DFT results

Compound & Case & Theory & Remark & Result \\
\hline
vapor-phase oxidative addition (OA) step Mo(CO)5 + CH4 → MoH(CH3)(CO)5 & - & PBE0-D3(BJ)//ωB97X-D3(BJ) & the same calculation in ωB97M-V missed its lab check on transition metals' reaction enthalpies & Δ$_r$H(298 K) 88.1 kJ/mol \\
the gas-phase reaction Ge(OMe)4 + H2O → Ge(OH)(OMe)3 + MeOH & - & ωB97M(2)//PBE0-D3(BJ) & not checked against measurements & ΔH$_{rxn}$ at 298 K 2.6 kJ/mol \\
gas-phase reaction Cu(acac) + H2O → Cu(OH) + Hacac & acac: acetylacetonato & ωB97M-V//PBE0-D3(BJ) & not checked against measurements & ΔH$_{rxn}$ at 298 K 111.6 kJ/mol; Gibbs free energy of reaction at 298 K and 1 bar 101 kJ/mol; Gibbs free energy of reaction at 500 K and 1 bar 94 kJ/mol; Gibbs free energy of reaction at 700 K and 1 bar 88 kJ/mol \\
gas-phase reaction Al(CH3)2Cp → Al(CH2)Cp + CH4 & - & r²SCAN-D4//PBE0-D3(BJ) & not checked against measurements & Δ$_r$H(298 K) 227.4 kJ/mol \\
gas-phase reaction Al(N(CH3)2)Cl2 → AlCl2 + N(CH3)2 & - & CCSD(T)//PBE0-D3(BJ) & not checked against measurements & Δ$_r$H(298 K) 395.9 kJ/mol \\
reaction of SiHCl$_3$ with CH$_3$CH(CH$_3$)OH to form SiHCl$_2$OCH(CH$_3$)$_2$ and HCl in the gas phase & - & r²SCAN-D4//ωB97X-D3(BJ) & - & Δ$_r$H(298 K) -28.2 kJ/mol \\
gas-phase reaction SiH2Br2 + H2O → SiH2Br(OH) + HBr & - & ωB97M-V//PBE0-D3(BJ) & - & ΔH$_{rxn}$ at 298 K -12.2 kJ/mol; Gibbs free energy of reaction at 298 K and 1 bar -14 kJ/mol; Gibbs free energy of reaction at 500 K and 1 bar -16 kJ/mol; Gibbs free energy of reaction at 700 K and 1 bar -18 kJ/mol \\
gas-phase reaction SiH2Br2 + NH3 → SiHBr2(NH2) + H2 & - & CCSD(T)//PBE0-D3(BJ) & - & ΔH$_{rxn}$ at 298 K -56.7 kJ/mol \\
the gas-phase reaction Zr(NMe2)4 + HF → ZrF(NMe2)3 + HNMe2 & - & ωB97M(2)//PBE0-D3(BJ) & not checked against measurements & ΔH$_{rxn}$ at 298 K -120.1 kJ/mol \\
gas-phase reaction Al(EtCp)(CH3)2 → Al(CH3)3 + cyclo[C(CH2)CHCHCHCH] & - & ωB97M(2)//PBE0-D3(BJ) & not checked against measurements & Δ$_r$H(298 K) 153.9 kJ/mol \\
bimolecular oxidative-addition reaction between Pt(CH$_3$)$_2$(CO)$_2$(g) and NH$_3$(g) producing PtH(CH$_3$)$_2$(NH$_2$)(CO)$_2$(g) & - & CCSD(T)//ωB97X-D3(BJ) & the same calculation in ωB97M-V missed its lab check on transition metals' reaction enthalpies & Δ$_r$H(298 K) 151.0 kJ/mol \\
gas-phase reaction SeH(NiPr2) → SeH2 + iPrN=CMe2 & - & CCSD(T)//PBE0-D3(BJ) & not checked against measurements & ΔH$_{rxn}$ at 298 K -12.9 kJ/mol \\
gas-phase ligand exchange Pt(MeCp)(CH3)3 + Al(CH3)2Cl → Pt(MeCp)(CH3)2Cl + Al(CH3)3 & - & PW6B95-D3(BJ)//ωB97X-D3(BJ) & not checked against measurements & Δ$_r$H(298 K) 96.5 kJ/mol \\
gas-phase reaction TeH(NiPr2) → TeH2 + iPrN=CMe2 & - & r²SCAN-D4//PBE0-D3(BJ) & not checked against measurements & ΔH$_{rxn}$ at 298 K 6.0 kJ/mol \\
the gas-phase addition MoO2Br2 + HI → MoO(OH)Br2I & - & PBE0-D3(BJ)//ωB97X-D3(BJ) & not checked against measurements & Δ$_r$H(298 K) -4.9 kJ/mol \\
ligand redistribution ZrCl$_4$(g) + AlH$_3$(g) → ZrHCl$_3$(g) + AlH$_2$Cl(g) & - & CCSD(T)//ωB97X-D3(BJ) & not checked against measurements & Δ$_r$H(298 K) 37.7 kJ/mol \\